Calculations on Mg₂ZnCd₃Se₄Te₂ (Cm, monoclinic) with r2SCAN yield a mean electron mass of 0.14 m_e.
With r2SCAN+rVV10+SOC, we obtain for Hf₂SnSSe₅ (Cm, monoclinic) (remark: doubtful: the gap is so narrow that the bands may be inverted) a mean electron mass of 0.45 m_e.
Calculations on cubic spinel ZnGa₂O₄ with PBEsol yield a mean electron mass of 0.23 m_e.
Calculations on Ra₂TeH₂ (I4/mmm, tetragonal) with r2SCAN yield a mean electron mass of 0.39 m_e.
With r2SCAN, we obtain for the tin magnesium zinc oxide Sn₄MgZnO₆ (Pm, monoclinic) a mean electron mass of 0.46 m_e.
Calculations on a sheet of beta-InSe (P63/mmc) (1 layer) with r2SCAN+rVV10 yield a mean electron mass of 0.20 m_e.
With r2SCAN, we obtain for the magnesium zinc tungsten nitride MgZn₃W₄N₈ (C2/m, monoclinic) (remark: doubtful) a mean electron mass of 0.53 m_e.
Calculations on AuRhGeS₄ (Imma, orthorhombic) with PBEsol yield a mean electron mass of 0.32 m_e.
With HSE06, we obtain for Cd2HgO3 (Imm2) a mean electron mass of 0.06 m_e.
Calculations on Zn₃As₂O₈ (P-1, triclinic) with PBEsol+U yield a mean electron mass of 0.31 m_e.
Calculations on the gallium fluoride GaF₃ (R-3m, rhombohedral) with r2SCAN yield a mean electron mass of 0.42 m_e.
Calculations on 1T-PtS₂ (P-3m1, trigonal) with rVV10 yield a mean electron mass of 0.27 m_e.
With PBEsol, we obtain for K₂PbSeTe (P2₁/m, monoclinic) a mean electron mass of 0.36 m_e.
With r2SCAN+rVV10, we obtain for PbBiO₂F (P2₁/m, monoclinic) a mean electron mass of 0.60 m_e.
With OFR2, we obtain for SrCoO₆At (P312, trigonal) a mean electron mass of 1.09 m_e.
With MVS, we obtain for the indium aluminum platinum oxide In₆Al₂PtO₈ (Fm-3m, cubic) a mean electron mass of 0.21 m_e.
With BEEF-vdW, we obtain for ordered Si₂Se₀.₇₅S₀.₂₅ (Cm, monoclinic) (remark: doubtful: the gap is so narrow that the bands may be inverted) a mean electron mass of 0.33 m_e.
With r2SCAN, we obtain for CdZn₄Se₂Te₃ (Cm, monoclinic) a mean electron mass of 0.11 m_e.
With LDA, we obtain for Al₂CO (I-42d, tetragonal) a mean electron mass of 0.36 m_e.
Calculations on NaH₃O₂ (Pbca, orthorhombic) with rVV10 (remark: doubtful: it relaxed to a cell whose proportions differ from the given one's by over 8%) yield a mean electron mass of 0.47 m_e.
Calculations on a two-dimensional (2D) nanosheet of barium bismuth oxide BaBi₂O₄ (R-3m, rhombohedral) (layer count 3) with rVV10 yield a mean electron mass of 2.48 m_e.
With LDA+U, we obtain for CoS₂O₆F₂ (P-3, trigonal) (remark: doubtful) a mean electron mass of 5.45 m_e.
With rVV10, we obtain for K₂Cu₂Si₃C (I4mm, tetragonal) a mean electron mass of 0.44 m_e.
With vdW-DF, we obtain for the yttrium niobium selenide YNbSe₄ (I4₁/a, tetragonal) a mean electron mass of 1.04 m_e.